lead(II) zirconate in P4mm, tetragonal, (100)-plane biaxial strain: +1.5%, cell clamped out of plane by GGA-PBE → mean nearest-neighbour (NN) spacing 2.152 angstrom, shortest Pb–neighbor distance in the first coordination shell 2.568 angstrom, distance from Pb to its farthest first-shell neighbor 2.582 angstrom
SnGe2O6 in C2, -1% biaxial strain in the (010) plane by GGA-PBEsol (remark: doubtful) → mean nearest-neighbour (NN) spacing 1.788 angstrom, shortest O–neighbor distance in the first coordination shell 1.760 angstrom
In₅Sn in R32, rhombohedral, cell parameters taken from Hg₅Sn by GGA-PBE → mean nearest-neighbour (NN) spacing 3.291 angstrom, average In-site bond length (12 nearest neighbors) 3.359 angstrom
NiVAs₂ in Pmn2₁, orthorhombic, ε = +1.6% along [100], all other strain components zero by GGA-PBEsol → mean nearest-neighbour (NN) spacing 2.400 angstrom, shortest Ni–neighbor distance in the first coordination shell 2.409 angstrom, distance from Ni to its farthest first-shell neighbor 2.951 angstrom
GaAl₂F₉ in P4/mmm, tetragonal, ε = -1.5% along [110], all other strain components zero by GGA-PBEsol → mean nearest-neighbour (NN) spacing 1.825 angstrom, shortest Ga–neighbor distance in the first coordination shell 1.841 angstrom, distance from Ga to its farthest first-shell neighbor 1.925 angstrom
Ni₂H in R-3m, rhombohedral, ε = +1% along [0001], all other strain components zero by GGA-PBE → mean nearest-neighbour (NN) spacing 1.838 angstrom, shortest H–neighbor distance in the first coordination shell 1.838 angstrom, distance from H to its farthest first-shell neighbor 1.838 angstrom
PbGeO₂Te in I4mm, tetragonal, cell parameters taken from PbSnO₂Te by GGA-PBEsol → mean nearest-neighbour (NN) spacing 2.404 angstrom, average Ge-site bond length (4 nearest neighbors) 2.066 angstrom
rubidium nickel trichloride in P6₃/mmc, hexagonal, (0001)-plane biaxial strain: -2.25%, cell clamped out of plane by GGA-PBE → mean nearest-neighbour (NN) spacing 2.621 angstrom, shortest Ni–neighbor distance in the first coordination shell 2.407 angstrom, distance from Ni to its farthest first-shell neighbor 2.407 angstrom
Zr2GeSiO8 in I-4, -3% biaxial strain in the (001) plane, other dimensions held by GGA-PBEsol → mean nearest-neighbour (NN) spacing 1.755 angstrom, shortest O–neighbor distance in the first coordination shell 1.638 angstrom, distance from O to its farthest first-shell neighbor 1.739 angstrom
delta-Ni₅Ga₃, ε = +3% along [100], all other strain components zero by GGA-PBE → mean nearest-neighbour (NN) spacing 2.496 angstrom, shortest Ga–neighbor distance in the first coordination shell 2.450 angstrom, distance from Ga to its farthest first-shell neighbor 2.841 angstrom
HfMoSi in Pnma, orthorhombic, sheared by +4.5% between the [010] and [001] axes by GGA-PBEsol → mean nearest-neighbour (NN) spacing 2.536 angstrom, shortest Hf–neighbor distance in the first coordination shell 2.687 angstrom, distance from Hf to its farthest first-shell neighbor 3.118 angstrom
ZrTaC₂ in R-3m, rhombohedral, sheared by +4.5% between the [1-100] and [0001] axes by LDA → mean nearest-neighbour (NN) spacing 2.198 angstrom, shortest Ta–neighbor distance in the first coordination shell 2.180 angstrom, distance from Ta to its farthest first-shell neighbor 2.245 angstrom
Na₃Pb₂ in C2/m, monoclinic, sheared by +1.5% between the [001] and [010] axes by LDA → mean nearest-neighbour (NN) spacing 3.248 angstrom, shortest Pb–neighbor distance in the first coordination shell 3.234 angstrom, distance from Pb to its farthest first-shell neighbor 3.543 angstrom
TaMoS₂Se₂ in P3m1, trigonal, sheared by +0.75% between the [1-100] and [11-20] axes by PBE+D3(BJ) → mean nearest-neighbour (NN) spacing 2.474 angstrom, shortest Se–neighbor distance in the first coordination shell 2.537 angstrom, distance from Se to its farthest first-shell neighbor 2.584 angstrom
gallium monotelluride, two-dimensional structure, both in-plane lattice constants changed by -2% by r²SCAN → mean nearest-neighbour (NN) spacing 2.540 angstrom, thickness between the outermost atoms 5.017 angstrom, shortest Ga–neighbor distance in the first coordination shell 2.430 angstrom, distance from Ga to its farthest first-shell neighbor 2.650 angstrom
CsHgSe in Cmcm, orthorhombic, cell parameters taken from CsAuSe by r²SCAN → mean nearest-neighbour (NN) spacing 3.004 angstrom, average Hg-site bond length (2 nearest neighbors) 2.807 angstrom